Calculated properties

Ti6AlSiC4 in P-6m2, +3% biaxial strain in the (0001) plane, other dimensions held
functional: PET-OMAD-S (machine-learned potential)
energy relative to the unstrained cell: 26.58 meV/atom
mean in-plane stress, positive in tension: 11.04 GPa

titanium(IV) oxide in P3221, -1.6% axial strain in the [1-100] direction
functional: PBEsol
energy relative to the unstrained cell: 0.860 meV/atom
uniaxial stress, positive in tension: -0.775 GPa

SnGe3Se4 in Pm, -3% (001) biaxial strain
functional: LDA
energy relative to the unstrained cell: 13.40 meV/atom
mean in-plane stress, positive in tension: -3.091 GPa

Co3Pd2Ni2 in R3m, +0.8% (0001) biaxial strain
functional: EAM (force field)
energy relative to the unstrained cell: 1.424 meV/atom
mean in-plane stress, positive in tension: 2.253 GPa

molybdenum(IV) telluride, isolated sheet, biaxially strained in plane by +2.4%
functional: HSE06
remark: doubtful: it includes the strain energy of another functional's geometry
energy relative to the unstrained cell: 26.51 meV/atom

SnPt3S2Se6, isolated sheet, uniaxial Δa/a_0 = -1.6%, with a the shortest lattice vector
functional: GFN1-xTB (tight binding)
energy relative to the unstrained cell: 1.610 meV/atom
uniaxial stress, positive in tension: -0.819 N/m

Cs2MnFeS4 in Imm2, -1% (001) biaxial strain
functional: PET-OMat-S (machine-learned potential)
remark: not the ground state
energy relative to the unstrained cell: 0.513 meV/atom
mean in-plane stress, positive in tension: -0.290 GPa

strontium tin oxide in Imma, -1.5% (001) biaxial strain
functional: rigid-ion Morse (force field)
energy relative to the unstrained cell: 5.583 meV/atom
mean in-plane stress, positive in tension: -4.571 GPa

wurtzite aluminium nitride, under +1.12% shear between [1-100] and [0001]
functional: PBEsol
energy relative to the unstrained cell: 0.455 meV/atom
shear stress: 1.250 GPa

VTi2ZrN4 in P2/m, +2% biaxial strain in the (010) plane, other dimensions held
functional: PET-OMat-S (machine-learned potential)
energy relative to the unstrained cell: 14.03 meV/atom
mean in-plane stress, positive in tension: 10.62 GPa

tetratantalum hafnium pentacarbide in C2/m, -1.6% axial strain in the [010] direction
functional: PET-MAD-S 1.6 (machine-learned potential)
energy relative to the unstrained cell: 2.877 meV/atom
uniaxial stress, positive in tension: -4.932 GPa

GeSSe, isolated sheet, biaxially strained in plane by -1.5%
functional: PBE
energy relative to the unstrained cell: 6.243 meV/atom
mean in-plane stress, positive in tension: -1.681 N/m

TiSi6C7 in R3m, -0.75% (0001) biaxial strain
functional: MACE-MPA-0 (machine-learned potential)
energy relative to the unstrained cell: 1.904 meV/atom
mean in-plane stress, positive in tension: -3.736 GPa

NiAs-type manganese monoantimonide in P63/mmc, +1% (0001) biaxial strain
functional: SevenNet-0 (machine-learned potential)
energy relative to the unstrained cell: 1.245 meV/atom
mean in-plane stress, positive in tension: 0.983 GPa

ilmenite-type zinc metatitanate, +1.6% axial strain in the [11-20] direction
functional: PET-MAD-S 1.6 (machine-learned potential)
energy relative to the unstrained cell: 1.719 meV/atom
uniaxial stress, positive in tension: 3.335 GPa

InAlAsP in Pmm2, +2% uniaxial strain along [100]
functional: PBEsol
energy relative to the unstrained cell: 2.816 meV/atom
uniaxial stress, positive in tension: 1.829 GPa

Cu2WS2Se2, isolated sheet, biaxially strained in plane by +0.8%
functional: SevenNet-l3i5 (machine-learned potential)
energy relative to the unstrained cell: 0.719 meV/atom
mean in-plane stress, positive in tension: 0.320 N/m

tiemannite (mercury(II) selenide), biaxially strained by +2.4% in the (111) plane, cell otherwise fixed
functional: Stillinger-Weber (force field)
energy relative to the unstrained cell: 11.54 meV/atom
mean in-plane stress, positive in tension: 2.622 GPa

LiTi2O4 spinel, +4.5% (001) biaxial strain
functional: PET-MAD-S 1.6 (machine-learned potential)
energy relative to the unstrained cell: 26.52 meV/atom
mean in-plane stress, positive in tension: 8.500 GPa

Si3GeO8 in R-3, -1.5% (0001) biaxial strain
functional: CHGNet 0.3.0 (machine-learned potential)
energy relative to the unstrained cell: 5.440 meV/atom
mean in-plane stress, positive in tension: -7.461 GPa

Ba2BiTaO6 in R-3, +3% (10-10) biaxial strain
functional: CHGNet 0.3.0 (machine-learned potential)
energy relative to the unstrained cell: 9.081 meV/atom
mean in-plane stress, positive in tension: 3.640 GPa

Sn2Ge3SiN8 in Pm, +2% biaxial strain in the (001) plane
functional: PET-MAD-S 1.6 (machine-learned potential)
energy relative to the unstrained cell: 8.938 meV/atom
mean in-plane stress, positive in tension: 5.311 GPa

LaLuAl2O6 in I-42m, +2% biaxial strain in the (001) plane
functional: PBEsol
energy relative to the unstrained cell: 7.872 meV/atom
mean in-plane stress, positive in tension: 6.190 GPa

scandium orthotantalate in Pc, -2% (010) biaxial strain
functional: r2SCAN
energy relative to the unstrained cell: 7.698 meV/atom
mean in-plane stress, positive in tension: -5.315 GPa